Relaxed structures from a DFT study of atomic O adsorbed on Ru(0001) precovered with 3.1 Me-amd per nm²

They can include metastable forms and reference structures, such as a clean host or a free molecule. Learned potentials proposed many of the starting structures, and made any amorphous part.

A slab (C20H45N10ORu100), relaxed in rev-vdW-DF2 with the first 50 atoms held:
176
Lattice="13.5531 0 0 -6.7765 11.7373 0 0 0 25" pbc="T T F"
Ru 0 1.565 6
Ru 2.711 1.565 6
Ru 5.421 1.565 6
Ru 8.132 1.565 6
Ru 10.842 1.565 6
Ru -1.355 3.912 6
Ru 1.355 3.912 6
Ru 4.066 3.912 6
Ru 6.777 3.912 6
Ru 9.487 3.912 6
Ru -2.711 6.26 6
Ru 0 6.26 6
Ru 2.711 6.26 6
Ru 5.421 6.26 6
Ru 8.132 6.26 6
Ru -4.066 8.607 6
Ru -1.355 8.607 6
Ru 1.355 8.607 6
Ru 4.066 8.607 6
Ru 6.776 8.607 6
Ru -5.421 10.955 6
Ru -2.711 10.955 6
Ru 0 10.955 6
Ru 2.711 10.955 6
Ru 5.421 10.955 6
Ru 1.355 0.782 8.138
Ru 4.066 0.782 8.138
Ru 6.777 0.782 8.138
Ru 9.487 0.782 8.138
Ru 12.198 0.782 8.138
Ru 0 3.13 8.138
Ru 2.711 3.13 8.138
Ru 5.421 3.13 8.138
Ru 8.132 3.13 8.138
Ru 10.843 3.13 8.138
Ru -1.355 5.477 8.138
Ru 1.355 5.477 8.138
Ru 4.066 5.477 8.138
Ru 6.777 5.477 8.138
Ru 9.487 5.477 8.138
Ru -2.711 7.825 8.138
Ru 0 7.825 8.138
Ru 2.711 7.825 8.138
Ru 5.421 7.825 8.138
Ru 8.132 7.825 8.138
Ru -4.066 10.172 8.138
Ru -1.355 10.172 8.138
Ru 1.355 10.172 8.138
Ru 4.066 10.172 8.138
Ru 6.777 10.172 8.138
Ru 4.061 8.603 10.244
Ru 0 1.558 10.267
Ru 2.708 1.558 10.263
Ru 5.429 1.575 10.293
Ru 8.134 1.565 10.284
Ru 10.842 1.56 10.261
Ru -1.354 3.908 10.265
Ru 1.349 3.905 10.262
Ru 4.061 3.906 10.272
Ru 6.779 3.898 10.273
Ru 9.484 3.915 10.277
Ru -2.709 6.264 10.272
Ru -0.017 6.272 10.261
Ru 2.725 6.269 10.282
Ru 5.41 6.266 10.276
Ru 8.141 6.262 10.263
Ru -4.062 8.608 10.28
Ru -1.357 8.606 10.294
Ru 1.357 8.597 10.297
Ru 6.778 8.604 10.29
Ru -2.71 10.948 10.276
Ru -5.416 10.952 10.275
Ru -0.01 10.968 10.279
Ru 2.713 10.956 10.278
Ru 5.426 10.95 10.288
Ru 1.364 0.794 12.299
Ru 4.063 0.783 12.302
Ru 9.527 0.761 12.306
Ru -0.028 3.136 12.304
Ru 10.867 3.146 12.305
Ru -1.367 5.441 12.314
Ru 1.331 5.443 12.285
Ru 6.811 5.518 12.292
Ru 9.493 5.477 12.313
Ru 8.106 7.787 12.319
Ru -1.344 10.194 12.317
Ru 4.062 10.2 12.347
Ru 6.785 0.819 12.414
Ru 12.2 0.76 12.411
Ru 2.683 3.11 12.387
Ru 8.151 3.126 12.401
Ru 5.36 3.161 12.364
Ru 4.082 5.402 12.363
Ru -2.721 7.823 12.412
Ru 0.041 7.831 12.383
Ru 2.643 7.777 12.44
Ru 5.473 7.78 12.364
Ru -4.036 10.162 12.405
Ru 1.338 10.189 12.383
Ru 6.791 10.188 12.399
O 4.125 8.609 13.585
N 4.702 4.431 14.263
H 0.9 5.609 14.307
N 1.232 7.716 14.252
H 6.655 5.278 14.37
N 12.295 0.593 14.51
N 6.71 1.144 14.497
N 8.175 2.949 14.493
N 2.72 3.25 14.478
N -2.853 7.951 14.505
N 1.6 10.001 14.466
N -3.768 10.086 14.486
N 6.498 10.218 14.484
H 9.037 0.249 14.591
H 2.858 0.427 14.577
H 9.8 4.253 14.616
H -1.868 6.107 14.641
H -1.323 11.214 14.639
H 1.006 2.073 14.669
H 11.777 2.609 14.681
H 7.53 8.399 14.657
C 3.691 3.931 15.048
C 5.753 5.131 15.005
C 1.236 6.441 14.974
C 1.57 8.809 15.019
C 5.905 11.219 15.147
C 7.375 2.103 15.154
C -3.31 9.024 15.159
C 2.259 11.072 15.207
C -4.124 11.291 15.223
C 5.853 0.272 15.288
C 11.784 1.702 15.308
C 1.621 2.742 15.292
C 9.001 3.868 15.271
H 5.433 6.136 15.335
C -2.328 6.854 15.31
C 6.855 9.032 15.255
H 2.233 6.189 15.367
H 3.306 10.806 15.419
H 5.963 8.421 15.49
H -5.198 11.32 15.464
H 10.746 1.529 15.649
H 0.961 3.558 15.642
H 8.432 4.746 15.637
H 4.991 0.822 15.706
H 0.496 6.425 15.796
H 6.107 4.551 15.873
H -3.12 6.333 15.882
H -1.551 7.195 16.019
H 9.485 3.38 16.136
H -3.541 11.428 16.148
H -0.386 11.52 16.122
H 12.415 1.918 16.191
H 1.974 2.168 16.168
H 7.375 9.278 16.198
H 1.746 11.31 16.155
H 3.067 8.21 16.425
C 2.03 8.593 16.439
C 3.701 4.185 16.538
C 5.673 11.075 16.64
C 7.24 2.206 16.66
C -3.301 9.02 16.675
H 4.036 5.206 16.765
H 5.318 10.063 16.877
H 11.708 0.051 17.011
H 6.216 1.978 16.981
H 7.498 3.205 17.027
H 2.707 4.049 16.975
H 1.412 7.857 16.967
H 2.024 9.522 17.018
H 4.392 3.497 17.054
H -3.55 8.023 17.061
H -2.303 9.282 17.068
H -4.025 9.726 17.093
H 7.904 1.486 17.171
H 6.607 11.233 17.209

A slab (C20H45N10ORu100), relaxed in rev-vdW-DF2 with the first 50 atoms held:
176
Lattice="13.5531 0 0 -6.7765 11.7373 0 0 0 25" pbc="T T F"
Ru 0 1.565 6
Ru 2.711 1.565 6
Ru 5.421 1.565 6
Ru 8.132 1.565 6
Ru 10.842 1.565 6
Ru -1.355 3.912 6
Ru 1.355 3.912 6
Ru 4.066 3.912 6
Ru 6.777 3.912 6
Ru 9.487 3.912 6
Ru -2.711 6.26 6
Ru 0 6.26 6
Ru 2.711 6.26 6
Ru 5.421 6.26 6
Ru 8.132 6.26 6
Ru -4.066 8.607 6
Ru -1.355 8.607 6
Ru 1.355 8.607 6
Ru 4.066 8.607 6
Ru 6.776 8.607 6
Ru -5.421 10.955 6
Ru -2.711 10.955 6
Ru 0 10.955 6
Ru 2.711 10.955 6
Ru 5.421 10.955 6
Ru 1.355 0.782 8.138
Ru 4.066 0.782 8.138
Ru 6.777 0.782 8.138
Ru 9.487 0.782 8.138
Ru 12.198 0.782 8.138
Ru 0 3.13 8.138
Ru 2.711 3.13 8.138
Ru 5.421 3.13 8.138
Ru 8.132 3.13 8.138
Ru 10.843 3.13 8.138
Ru -1.355 5.477 8.138
Ru 1.355 5.477 8.138
Ru 4.066 5.477 8.138
Ru 6.777 5.477 8.138
Ru 9.487 5.477 8.138
Ru -2.711 7.825 8.138
Ru 0 7.825 8.138
Ru 2.711 7.825 8.138
Ru 5.421 7.825 8.138
Ru 8.132 7.825 8.138
Ru -4.066 10.172 8.138
Ru -1.355 10.172 8.138
Ru 1.355 10.172 8.138
Ru 4.066 10.172 8.138
Ru 6.777 10.172 8.138
Ru 4.061 8.603 10.244
Ru 0 1.558 10.268
Ru 2.707 1.558 10.263
Ru 5.429 1.575 10.293
Ru 8.133 1.565 10.283
Ru 10.841 1.56 10.261
Ru -1.354 3.908 10.265
Ru 1.349 3.905 10.262
Ru 4.061 3.906 10.272
Ru 6.779 3.898 10.273
Ru 9.484 3.916 10.277
Ru -2.709 6.264 10.272
Ru -0.018 6.272 10.261
Ru 2.725 6.269 10.282
Ru 5.409 6.266 10.276
Ru 8.14 6.262 10.263
Ru -4.063 8.608 10.28
Ru -1.357 8.607 10.293
Ru 1.357 8.597 10.297
Ru 6.777 8.604 10.29
Ru -2.711 10.948 10.276
Ru -5.417 10.952 10.276
Ru -0.011 10.969 10.279
Ru 2.713 10.956 10.278
Ru 5.426 10.95 10.288
Ru 1.364 0.794 12.3
Ru 4.062 0.782 12.302
Ru 9.527 0.761 12.306
Ru -0.028 3.136 12.304
Ru 10.867 3.146 12.305
Ru -1.367 5.441 12.314
Ru 1.33 5.444 12.285
Ru 6.81 5.519 12.292
Ru 9.493 5.478 12.313
Ru 8.106 7.787 12.319
Ru -1.345 10.194 12.317
Ru 4.061 10.201 12.348
Ru 6.784 0.821 12.414
Ru 12.199 0.761 12.411
Ru 2.683 3.11 12.387
Ru 8.151 3.128 12.4
Ru 5.359 3.161 12.364
Ru 4.081 5.402 12.363
Ru -2.722 7.823 12.412
Ru 0.04 7.831 12.382
Ru 2.641 7.777 12.441
Ru 5.471 7.781 12.364
Ru -4.037 10.162 12.405
Ru 1.336 10.19 12.383
Ru 6.79 10.188 12.4
O 4.123 8.61 13.585
N 4.698 4.434 14.264
H 0.91 5.608 14.308
N 1.228 7.718 14.252
H 6.653 5.276 14.372
N 12.289 0.592 14.51
N 6.701 1.159 14.495
N 8.177 2.955 14.492
N 2.716 3.252 14.478
N -2.852 7.95 14.505
N 1.589 10.004 14.465
N -3.776 10.082 14.488
N 6.491 10.216 14.484
H 9.025 0.251 14.591
H 2.792 0.417 14.576
H 9.807 4.252 14.615
H -1.857 6.112 14.64
H -1.349 11.243 14.637
H 1.003 2.074 14.672
H 11.777 2.609 14.683
H 7.52 8.396 14.659
C 3.685 3.936 15.048
C 5.748 5.135 15.007
C 1.236 6.443 14.976
C 1.554 8.813 15.022
C 5.895 11.216 15.146
C 7.368 2.116 15.152
C -3.315 9.021 15.16
C 2.237 11.079 15.212
C -4.14 11.28 15.234
C 5.826 0.304 15.283
C 11.779 1.701 15.308
C 1.617 2.745 15.292
C 9.004 3.873 15.268
H 5.43 6.142 15.331
C -2.322 6.856 15.309
C 6.842 9.028 15.255
H 2.233 6.199 15.375
H 3.279 10.812 15.444
H 5.947 8.417 15.482
H -5.204 11.281 15.52
H 10.739 1.53 15.644
H 0.955 3.562 15.638
H 8.438 4.755 15.629
H 4.963 0.868 15.682
H 0.492 6.422 15.793
H 6.099 4.558 15.878
H -3.111 6.331 15.881
H -1.547 7.202 16.019
H 9.483 3.387 16.137
H 1.707 11.322 16.15
H -3.524 11.437 16.134
H -0.43 11.556 16.131
H 12.406 1.912 16.195
H 1.969 2.176 16.172
H 7.356 9.271 16.202
C 3.688 4.199 16.537
H 3.025 8.216 16.458
C 1.989 8.603 16.45
C 5.653 11.068 16.637
C 7.225 2.226 16.657
C -3.308 9.016 16.675
H 4.033 5.217 16.76
H 5.291 10.057 16.867
H 11.689 0.046 17.006
H 6.193 2.023 16.969
H 7.503 3.219 17.024
H 2.689 4.076 16.967
H 1.359 7.872 16.971
H 1.975 9.535 17.023
H 4.368 3.506 17.063
H -3.554 8.018 17.061
H -2.31 9.281 17.069
H -4.033 9.721 17.092
H 7.866 1.49 17.174
H 6.583 11.218 17.213

A slab (C20H45N10ORu100), relaxed in rev-vdW-DF2 with the first 50 atoms held:
176
Lattice="13.5531 0 0 -6.7765 11.7373 0 0 0 25" pbc="T T F"
Ru 0 1.565 6
Ru 2.711 1.565 6
Ru 5.421 1.565 6
Ru 8.132 1.565 6
Ru 10.842 1.565 6
Ru -1.355 3.912 6
Ru 1.355 3.912 6
Ru 4.066 3.912 6
Ru 6.777 3.912 6
Ru 9.487 3.912 6
Ru -2.711 6.26 6
Ru 0 6.26 6
Ru 2.711 6.26 6
Ru 5.421 6.26 6
Ru 8.132 6.26 6
Ru -4.066 8.607 6
Ru -1.355 8.607 6
Ru 1.355 8.607 6
Ru 4.066 8.607 6
Ru 6.776 8.607 6
Ru -5.421 10.955 6
Ru -2.711 10.955 6
Ru 0 10.955 6
Ru 2.711 10.955 6
Ru 5.421 10.955 6
Ru 1.355 0.782 8.138
Ru 4.066 0.782 8.138
Ru 6.777 0.782 8.138
Ru 9.487 0.782 8.138
Ru 12.198 0.782 8.138
Ru 0 3.13 8.138
Ru 2.711 3.13 8.138
Ru 5.421 3.13 8.138
Ru 8.132 3.13 8.138
Ru 10.843 3.13 8.138
Ru -1.355 5.477 8.138
Ru 1.355 5.477 8.138
Ru 4.066 5.477 8.138
Ru 6.777 5.477 8.138
Ru 9.487 5.477 8.138
Ru -2.711 7.825 8.138
Ru 0 7.825 8.138
Ru 2.711 7.825 8.138
Ru 5.421 7.825 8.138
Ru 8.132 7.825 8.138
Ru -4.066 10.172 8.138
Ru -1.355 10.172 8.138
Ru 1.355 10.172 8.138
Ru 4.066 10.172 8.138
Ru 6.777 10.172 8.138
Ru 4.061 8.602 10.243
Ru -0.001 1.559 10.269
Ru 2.711 1.559 10.262
Ru 5.43 1.575 10.293
Ru 8.134 1.565 10.285
Ru 10.842 1.56 10.262
Ru -1.355 3.908 10.267
Ru 1.349 3.904 10.263
Ru 4.061 3.905 10.273
Ru 6.78 3.897 10.274
Ru 9.483 3.915 10.278
Ru -2.708 6.266 10.273
Ru -0.017 6.272 10.262
Ru 2.726 6.268 10.282
Ru 5.41 6.266 10.275
Ru 8.141 6.262 10.264
Ru -4.065 8.606 10.279
Ru -1.358 8.604 10.296
Ru 1.356 8.597 10.297
Ru 6.777 8.602 10.288
Ru -5.417 10.954 10.272
Ru -2.708 10.952 10.273
Ru -0.009 10.969 10.278
Ru 2.713 10.956 10.278
Ru 5.426 10.951 10.287
Ru 1.367 0.794 12.298
Ru 4.064 0.783 12.304
Ru 9.528 0.761 12.307
Ru -0.03 3.14 12.305
Ru 10.867 3.146 12.307
Ru -1.369 5.443 12.316
Ru 1.331 5.444 12.286
Ru 6.811 5.518 12.292
Ru 9.498 5.479 12.316
Ru 8.105 7.785 12.32
Ru -1.342 10.195 12.314
Ru 4.062 10.199 12.345
Ru 6.784 0.817 12.416
Ru 12.201 0.757 12.413
Ru 2.683 3.111 12.389
Ru 8.15 3.125 12.405
Ru 5.359 3.159 12.365
Ru 4.084 5.402 12.363
Ru -2.726 7.834 12.417
Ru 0.041 7.831 12.385
Ru 2.644 7.777 12.437
Ru 5.472 7.78 12.362
Ru -4.041 10.169 12.385
Ru 1.339 10.188 12.384
Ru 6.787 10.183 12.394
O 4.126 8.608 13.584
N 4.712 4.42 14.26
H 0.894 5.607 14.3
N 1.24 7.712 14.251
H 6.666 5.272 14.363
N 12.311 0.575 14.513
N 6.723 1.126 14.506
N 8.177 2.942 14.498
N 2.712 3.27 14.479
N -2.842 8.04 14.508
N 1.615 9.995 14.467
N -3.852 10.133 14.463
N 6.504 10.195 14.481
H 1.665 0.05 14.567
H 9.053 0.243 14.594
H 9.794 4.258 14.619
H 7.551 8.383 14.646
H -1.308 11.195 14.64
H 0.924 2.211 14.653
H 11.794 2.591 14.694
H -2.096 6.095 14.7
C 3.699 3.928 15.048
C 5.767 5.115 15.002
C 1.258 6.431 14.964
C 1.591 8.801 15.018
C -3.243 9.153 15.139
C 5.919 11.197 15.147
C 7.391 2.085 15.161
C 6.873 9.011 15.248
C 2.292 11.061 15.2
C -4.329 11.306 15.177
C 5.905 0.223 15.303
H 3.241 0.32 15.331
C 11.802 1.682 15.317
C 1.594 2.804 15.293
C 9.004 3.861 15.277
H 5.447 6.115 15.345
H 2.264 6.171 15.327
C -2.308 6.968 15.338
H 3.344 10.793 15.383
H 5.986 8.393 15.486
H 10.765 1.507 15.658
H 1.002 3.646 15.698
H 8.434 4.731 15.657
H 5.069 0.752 15.796
H 0.541 6.41 15.806
H -1.361 7.255 15.832
H 6.13 4.527 15.86
H 1.921 2.165 16.134
H 9.499 3.368 16.132
H -3.025 6.652 16.12
H -0.294 11.433 16.086
H 12.433 1.892 16.201
H 7.399 9.258 16.188
H -4.786 11.062 16.153
H 1.804 11.29 16.165
H 3.119 8.215 16.392
C 2.076 8.58 16.428
C 3.734 4.161 16.541
C -2.977 9.29 16.623
C 5.691 11.054 16.64
C 7.28 2.175 16.67
H 4.035 5.192 16.775
H -1.962 8.941 16.862
H 5.355 10.037 16.882
H 11.713 0.017 17.01
H 6.273 1.905 17.012
H 7.505 3.182 17.037
H 4.466 3.495 17.027
H 2.758 3.979 17.001
H 1.48 7.829 16.96
H 2.065 9.503 17.015
H -3.059 10.327 16.962
H 7.983 1.481 17.164
H -3.676 8.678 17.218
H 6.622 11.232 17.208

A slab (C20H45N10ORu100), relaxed in rev-vdW-DF2 with the first 50 atoms held:
176
Lattice="13.5531 0 0 -6.7765 11.7373 0 0 0 25" pbc="T T F"
Ru 0 1.565 6
Ru 2.711 1.565 6
Ru 5.421 1.565 6
Ru 8.132 1.565 6
Ru 10.842 1.565 6
Ru -1.355 3.912 6
Ru 1.355 3.912 6
Ru 4.066 3.912 6
Ru 6.777 3.912 6
Ru 9.487 3.912 6
Ru -2.711 6.26 6
Ru 0 6.26 6
Ru 2.711 6.26 6
Ru 5.421 6.26 6
Ru 8.132 6.26 6
Ru -4.066 8.607 6
Ru -1.355 8.607 6
Ru 1.355 8.607 6
Ru 4.066 8.607 6
Ru 6.776 8.607 6
Ru -5.421 10.955 6
Ru -2.711 10.955 6
Ru 0 10.955 6
Ru 2.711 10.955 6
Ru 5.421 10.955 6
Ru 1.355 0.782 8.138
Ru 4.066 0.782 8.138
Ru 6.777 0.782 8.138
Ru 9.487 0.782 8.138
Ru 12.198 0.782 8.138
Ru 0 3.13 8.138
Ru 2.711 3.13 8.138
Ru 5.421 3.13 8.138
Ru 8.132 3.13 8.138
Ru 10.843 3.13 8.138
Ru -1.355 5.477 8.138
Ru 1.355 5.477 8.138
Ru 4.066 5.477 8.138
Ru 6.777 5.477 8.138
Ru 9.487 5.477 8.138
Ru -2.711 7.825 8.138
Ru 0 7.825 8.138
Ru 2.711 7.825 8.138
Ru 5.421 7.825 8.138
Ru 8.132 7.825 8.138
Ru -4.066 10.172 8.138
Ru -1.355 10.172 8.138
Ru 1.355 10.172 8.138
Ru 4.066 10.172 8.138
Ru 6.777 10.172 8.138
Ru 9.489 3.913 10.245
Ru 0.006 1.545 10.275
Ru 2.703 1.566 10.281
Ru 5.419 1.565 10.268
Ru 8.128 1.573 10.279
Ru 10.844 1.576 10.294
Ru -1.373 3.905 10.28
Ru 1.36 3.912 10.266
Ru 4.07 3.923 10.277
Ru 6.774 3.922 10.287
Ru -2.716 6.259 10.258
Ru 0.013 6.264 10.267
Ru 2.711 6.255 10.275
Ru 5.405 6.261 10.29
Ru 8.125 6.259 10.296
Ru -4.067 8.609 10.271
Ru -1.351 8.604 10.279
Ru 1.342 8.606 10.273
Ru 4.069 8.613 10.271
Ru 6.778 8.609 10.288
Ru 2.709 10.942 10.254
Ru -5.423 10.952 10.286
Ru -2.711 10.953 10.269
Ru -0.001 10.954 10.268
Ru 5.427 10.965 10.29
Ru 4.083 0.803 12.31
Ru 6.758 0.815 12.31
Ru 2.715 3.118 12.315
Ru 5.435 3.097 12.323
Ru 0.034 3.159 12.301
Ru 1.33 5.449 12.311
Ru -1.321 5.474 12.301
Ru -2.722 7.771 12.294
Ru 5.407 7.855 12.314
Ru -4.042 10.159 12.309
Ru 1.357 10.19 12.295
Ru 4.066 10.187 12.3
Ru 1.374 0.749 12.421
Ru 9.466 0.73 12.385
Ru 12.14 0.815 12.375
Ru 8.06 3.095 12.365
Ru 4.014 5.49 12.43
Ru 6.752 5.502 12.41
Ru 9.52 5.511 12.364
Ru -0.042 7.816 12.396
Ru 2.721 7.839 12.365
Ru 8.157 7.794 12.388
Ru -1.348 10.163 12.409
Ru 6.775 10.175 12.405
Ru 10.908 3.08 12.454
O 9.424 3.932 13.578
N 11.571 1.961 14.258
H -0.017 2.769 14.368
N 2.896 7.86 14.442
N 1.394 0.434 14.514
N 9.508 0.919 14.472
N 7.077 5.571 14.49
N 3.589 5.65 14.501
N 8.323 7.535 14.456
N -0.345 7.829 14.477
N -1.25 9.971 14.507
N 6.741 10.336 14.496
H 0.665 5.998 14.628
H 5.591 8.587 14.62
H -4.329 9.417 14.617
H 1.582 9.458 14.628
H 5.008 0.25 14.682
H 3.07 1.65 14.696
H 3.696 3.58 14.696
H 5.905 3.856 14.716
H 0.923 11.635 14.657
C 10.495 1.579 15.034
C -0.924 2.648 15.004
H 3.266 9.887 14.972
C 7.89 6.444 15.097
C 3.33 6.811 15.132
C -0.881 8.857 15.149
C 2.511 9.092 15.104
C 0.018 6.643 15.246
H -3.332 8.086 15.244
C -4.369 8.464 15.173
C -6.163 11.294 15.162
C 8.351 0.533 15.275
C 2.234 1.308 15.323
H -1.232 3.654 15.337
C 6.685 4.401 15.264
C 3.453 4.45 15.32
C 5.969 9.386 15.283
C -1.74 11.084 15.312
H 7.532 3.702 15.397
H -0.872 6.038 15.515
H 7.757 1.413 15.579
H 1.696 2.208 15.673
H 2.413 4.333 15.68
H -2.766 10.903 15.68
H 5.095 9.86 15.764
H -0.584 2.059 15.872
H 6.572 8.9 16.07
H 2.663 0.797 16.203
H 4.121 4.425 16.198
H 0.568 6.89 16.171
H -4.737 8.689 16.192
H 2.296 8.969 16.18
H -1.089 11.306 16.178
H 1.862 11.697 16.175
H 6.286 4.668 16.261
C 10.456 1.986 16.485
C 8.357 6.157 16.51
H 10.652 3.065 16.575
H 8.579 5.088 16.623
C 3.55 6.894 16.63
C -1.071 8.743 16.649
C -6.311 11.369 16.67
H 9.266 6.713 16.758
H 9.484 1.779 16.941
H 4.396 6.258 16.921
H -1.376 7.726 16.927
H 3.781 7.917 16.944
H -1.835 9.434 17.017
H 6.206 11.154 16.964
H 0.731 0.618 17.062
H 11.229 1.467 17.075
H 2.67 6.551 17.202
H -0.131 8.961 17.188
H -5.672 10.625 17.176
H 7.586 6.415 17.257
